α-Al2O3 (0001) surface after substituting 2 Cl for O at 2.9 per square nanometre, starting from the bare surface, recoil ejection of Cl from the surface, single recoil event of 7.816 eV, Cl knocked outward at 0° to the surface normal, starting 0.24 Å below the highest atom, 2 Cl-Al bonds to the substrate, 1.37 nm² supercell at 0 K | r2SCAN molecular dynamics (remark: the fragment may still share charge with the slab where its flight was stopped) | force pulling the Cl back (at 82.37 fs) 0.38 eV/Å
WZ Al0.75Y0.25N(0001) between (0001)-oriented cobalt plates with no voltage across them, t = 8 cation layers, cation-ordered alloy (minority species in zigzag chains), Co (hcp) lattice-matched to the film by straining the metal, abrupt monodomain model | PBEsol with a finer k-mesh on r2SCAN+rVV10 geometries (remark: the same calculation in HSE06 missed its lab check) | electron barrier (interface that the polarization points away from) 1.10 eV | electron barrier (interface that the polarization points toward) 1.35 eV | hole barrier (interface that the polarization points away from) 1.62 eV | hole barrier (interface that the polarization points toward) 1.37 eV
rearranged form of hydroxylated tetragonal SrTiO3(001), SrO-ended, with OH that bridge two Sr and lattice OH, after replacing 6.6 OH per nm² by Br, reaction OH(surface) + 1/2 Br2(g) → Br(surface) + 1/2 O2(g) + 1/2 H2(g), 1.21 nm² cell | rev-vdW-DF2//r2SCAN+rVV10 (remark: not checked against measurements; a rebuilt layer, which a real surface needn't reach) | mean reaction energy (from zero up to this coverage) 1.33 eV
galena (PbS) (Fm-3m), Cr on Pb's site, in the growth that favours it most, with chemical potentials relative to the elements of -0.69 eV for Cr and 0 eV for Pb | r2SCAN+rVV10 with HSE06 band edges (remark: not checked against measurements) | formation energy with Fermi level at valence band top (charge +1) 0.48 eV | formation energy with Fermi level at valence band top (charge 0) 1.05 eV | formation energy with Fermi level in mid gap 0.88 eV
dissociation of adsorbed AlH(CH3)2 into adsorbed AlH(CH3) and CH3 on the Al/Ni-terminated NiAl(110) surface bearing 2.4 cyclopentadienyl (Cp) per nm², simulation cell of 1.64 nm² in the surface plane | optB88-vdW//rev-vdW-DF2 (remark: the same calculation in rev-vdW-DF2 missed its lab check on clean surfaces' barriers; the search may have missed a lower arrangement of the layer; the clean surface's cell may differ in width) | energy of the transition state less that on the clean surface, both relative to the gas 0.23 eV
amorphous Ga-Zn oxide (Ga:Zn = 2:1), O atom (neighbours Ga at 1.86 Å (which has 5 O), Ga at 1.87 Å (4 O), Zn at 1.94 Å (3 O); 2.48 Å from the defect) at an O vacancy with one H 2.8 Å away (charge -1; as H on metal; the missing O was bonded to 2 Ga and 1 Zn; the metals nearest to the vacant site are Ga at 1.5 Å, Ga at 1.5 Å, Zn at 2.6 Å, Ga at 3.5 Å and Zn at 3.5 Å) | LAK on r2SCAN geometries (remark: such values missed their lab check; a learned potential made the glass; metals trap two of the electrons) | quadrupole coupling C_Q of ¹⁷O 4.67 MHz | field-gradient asymmetry η 0.61
In-adatom-stabilized clean InN(0001)-(2×2) surface, reaction HCl(g) → Cl* + H* (dissociative adsorption; Cl goes to the In adatom and H to the In rest atom) at an adatom and the nearest rest atom (bare In and bare In), 1.30 nm² slab cell | HSE06-D3(BJ)//r2SCAN+rVV10 (remark: r2SCAN+rVV10 missed its lab check on barriers; a barrierless path may exist; its electronic state is in doubt; the path was followed in a higher electronic state; the surface has already gained unpaired spins) | activation barrier (from the adsorbed state) 0.09 eV
Si(001)-(2×1):H surface (termination intact outside the sites involved), band of the Si-Cl stretch of Cl bonded to Si (one mode per cell) at the reacting site before the step Cl* + H* → HCl(g) (with both atoms from the first of two neighbouring top atoms that aren't dimerised (SiH-Cl and SiH-H); each site atom also has an outer H), lateral cell size 2.4 nm² | r2SCAN+rVV10 | mean length of the stretching bonds 2.072 Å | Cartesian force constant between the bond's two atoms (along the bond) 13.7 eV/Å²
HfO2/SiO2 on Si(001), O atom (bonded to 2 Si at 1.66 to 1.67 Å with an angle of 130°; bonded to the added Si; 0.4 Å into the amorphous HfO2 from the SiO2/HfO2 interface nearest the channel's lower face) at Si on Hf's site (charge 0; 1.9 Å into the amorphous HfO2 from the SiO2/HfO2 interface nearest the channel's lower face) in a stack | r2SCAN ΔSCF on HSE06 geometries (remark: atoms' shifts narrowly missed their lab check; one small model of the interface; includes a wider rearrangement of the stack) | core-level O 1s binding-energy shift (relative to the same atom without the defect) 1.42 eV
Ge(100)-(2×1) + 1 Cl per dimer atom + 12.5 O/nm², lateral cell area of 1.28 nm² | HSE06//r2SCAN+rVV10 (remark: a rebuilt layer, which a real surface needn't reach; r2SCAN+rVV10 missed its lab check on level shifts) | highest occupied level of the slab's upper half (relative to vacuum) -6.41 eV | lowest unoccupied level of the slab's upper half (relative to vacuum) -4.62 eV
amorphous indium-zinc oxide (2:1 In:Zn), O atom (bonded to 2 In and 1 Zn; 3.46 Å from the defect) at interstitial H (charge +1; as a hydroxyl; nearest metals Zn at 2.4 Å, In at 2.5 Å, Zn at 2.5 Å, In at 2.9 Å and Zn at 3.1 Å) | HSE06 on r2SCAN geometries (remark: such values missed their lab check; a learned potential made the glass) | quadrupole coupling C_Q of ¹⁷O -4.67 MHz
amorphous indium gallium zinc oxide with an atomic ratio of In:Ga:Zn = 2:3:1, In atom (bonded to 4 O; to 5 O without the defect; 2.80 Å from the defect) at an O vacancy (charge 0; the missing O was bonded to 3 In and 1 Ga; nearest metals In at 1.7 Å, In at 2.3 Å, Ga at 2.5 Å, Ga at 2.8 Å and In at 2.8 Å) | HSE06 on r2SCAN geometries (remark: such values missed their lab check, which had only other elements; a learned potential made the glass) | quadrupole coupling C_Q of ¹¹⁵In -192 MHz
hydroxylated monoclinic ZrO2(-111), with 2.3 terminal OH, 2.3 bridging OH and 2.3 H2O per nm², etch step *Zr + *OH + HF(g) + NH3(g) → *Zr-F + H2O(g) + NH3(g) (HF turning OH into H2O, with NH3 as the proton's relay), 1.33 nm² cell | r2SCAN+rVV10 (remark: not checked against measurements; a higher saddle may lie on the way; the product is barely a minimum; the saddle covers only a later part of the step; the saddle covers only part of the step) | reverse barrier (from the adsorbed products) 0.01 eV
rs-CaO (16-f.u. supercell, 8 Ca replaced with Sr), monodomain at 0 K and constant strain, one unstressed quasi-random configuration, SG P1, pseudocubic lattice parameters a ≤ b ≤ c | r2SCAN+rVV10 with PBEsol's Born charges and ε∞ (remark: this method missed its lab check) | mean static permittivity 18.8 | static permittivity along a 19.3 | static permittivity along b 18.5 | static permittivity along c 18.5
the product complex of the gas-phase abstraction WBr5 + SiCl3 → WBr4 + SiBrCl3, triplet | ωB97X-D3(BJ) | entropy at 298 K and 1 bar relative to the separated reactants -176.3 J/(mol K) | total Hirshfeld charge on the first reactant's atoms -0.15 e | net spin population on the first reactant's atoms 1.99
c-Si (Fd-3m) at a substitutional In doping level of 3.9×10²⁰ cm⁻³ (atomic fraction 0.781%), periodic dopant array, charge state q = 0, cell fixed to the undoped r2SCAN lattice, local symmetry -43m | r2SCAN meta-GGA (remark: not checked against measurements) | mean nearest-neighbor distance of In 2.518 Å | displacement of In from the lattice site 0.00 Å | mean nearest-neighbor distance of the replaced atom in the undoped host 2.357 Å
hydroxyl-covered anatase TiO2(001) with a terminal OH density of 4.7 × 10¹⁴ cm⁻², surface Ti atom (bonded to 5 O, and to O of the adsorbate; 1.5 Å below the adsorbate-free surface's top heavy atom) beside the adsorbed product of the step O-TiBr3* + H2O → O-TiBr2(OH)* + HBr (earlier: TiBr4 binds at O-H and loses Br as HBr), adsorbed at a surface density of 0.78 × 10¹⁴ per cm² | r2SCAN ΔSCF on r2SCAN+rVV10 geometries (remark: its lab check passed, but had no case like this; the real surface's full reconstruction is left out; the product may have lower forms; less sure, as electrons probably drifted into a level that the hole pulls down; less sure for a transition metal in a compound) | core-level Ti 2p3/2 binding-energy shift (relative to the substrate's own line) 0.07 eV | final-state (screening) part of the Ti 2p3/2 shift (relative to the substrate's own line) 0.09 eV
RhH(PF3)4(ads) → Rh(PF3)4(ads) + H(ads) on Rh(111) at an O precoverage of 7.6 nm⁻², simulation cell of 1.57 nm² in the surface plane | harmonic transition-state theory on RPBE//rev-vdW-DF2 (remark: an adsorbed state may be short-lived; it may split as it lands; the layer has a lower arrangement that the search missed; the search may have missed a lower arrangement of the layer; may be too fast, as any rise to the separated fragments isn't counted; the reactant is unbound in this method, so this means little) | log10 of the forward rate constant in s⁻¹ (200 °C) -4.9 | log10 of the forward rate constant in s⁻¹ (300 °C) -2.0 | log10 of the forward rate constant in s⁻¹ (400 °C) 0.1
chlorine-passivated Si0.5Ge0.5(100)-2×1 surface with a single Cl bonded to every dimer atom, etch step (*Ge)GeCl3 + H(g) → *Ge• + GeHCl3(g) (H• breaking the last Ge-Ge back bond; once the site has reacted with 2 Cl2), at a site with one Ge that starts bonded to Cl at 2.17, Cl at 2.17, Cl at 2.19 and Ge at 2.57 Å, whose 2.57 Å bond breaks, 1.22 nm² cell | rev-vdW-DF2//r2SCAN+rVV10 (remark: not checked against measurements; includes the strain of a crowded layer; may include the relief of strain in an etched pit; one random arrangement of the alloy) | reaction energy (from the separated reactants to the separated products) -2.79 eV | reaction energy (from the separated reactants to the adsorbed products, before desorption) -3.14 eV | desorption energy of the gaseous product 0.35 eV
short-circuited Pt(111)/Hf0.5Zr0.5O2(111)/Pt(111) capacitor with the film in the ferroelectric Pca2_1 phase, 6 cation planes thick, ordered alloy, fcc Pt strained to fit the film, abrupt single-domain model, polarization counted from cubic fluorite, with W in place of all the outermost cations and 1 O added for each outermost cation at its top interface, at the top electrode | PBEsol on r2SCAN+rVV10 geometries (remark: the same calculation in r2SCAN+rVV10 missed its lab check; an electrode reconstructed; sensitive to spin; includes any change in the interface's bonding) | change in the electron barrier on polarization switching (pointing away from the electrode minus toward it) 0.33 eV
GeH2(OH)-SnH3 + H2O2 reaction in water (Ge–Sn bond oxidation, cluster model of GeSn), 3 additional explicit water molecules, 1 M etchant, stepwise oxidation | B3LYP-D4/C-PCM (remark: this method missed its lab check) | Gibbs energy rise at 25 °C (between the two points that set ωB97M-V's barrier) 119.2 kJ/mol
chlorinated monoclinic HfO2(-111), with 2.3 terminal Cl and 6.9 bridging Cl per nm², one impact of a neutral 50 eV Ar atom, incident along the normal, on a line that passes 0.48 Å from Cl 1.1 Å above the top and 1.72 Å from Hf 0.6 Å below the top, slab at 0 K | r2SCAN meta-GGA (remark: not checked against measurements; one trajectory, not a mean) | lasting energy change (of the relaxed slab and whatever left it, at rest, over the untouched slab and the free projectile) 2.12 eV
zinc-blende GaAs (F-43m), Si on As's site next to a vacancy of Ga, net spin 0 μB at charge -2 and 1 μB at charge -3 | HISS (remark: the pair isn't bound at some charges) | mass-weighted displacement ΔQ between the charge states (-2/-3) 2.31 amu^½ Å | largest displacement of an atom between the charge states (-2/-3) 0.25 Å
reaction Ni(iPr-dad)2(g) + 42/5 chd(g) → Ni(s) + 42/5 C6H6(g) + 6 C2H4(g) + 4 HCN(g) + 52/5 H2(g), chd: 1,3-cyclohexadiene, iPr-dad: 1,4-diisopropyl-1,4-diazabutadiene | optB88-vdW//rev-vdW-DF2 (remark: this method missed its lab check, putting depositions too far uphill) | electronic reaction energy 8.98 eV | reaction free energy with each gas at 1 bar (200 °C) -6.92 eV | reaction free energy with each gas at 1 bar (300 °C) -9.62 eV | reaction free energy with each gas at 1 bar (400 °C) -12.35 eV